{"compound": "monoclinic plutonium titanium iodide (PuTiI4)", "space_group": "C2/m", "method": "r²SCAN+U+rVV10", "sizes of spin moments (with spin-orbit coupling, Pu) [μB]": 5.23, "sizes of spin moments (with spin-orbit coupling, Ti) [μB]": 1.88, "net spin moment (with spin-orbit coupling) [μB per formula unit]": 7.87}
{"compound": "Na3Ce3PaS8", "space_group": "R-3m", "method": "r²SCAN+rVV10", "sizes of spin moments (with spin-orbit coupling, Ce) [μB]": 0.99, "sizes of spin moments (with spin-orbit coupling, Pa) [μB]": 0.77, "net spin moment (with spin-orbit coupling) [μB per formula unit]": 3.90}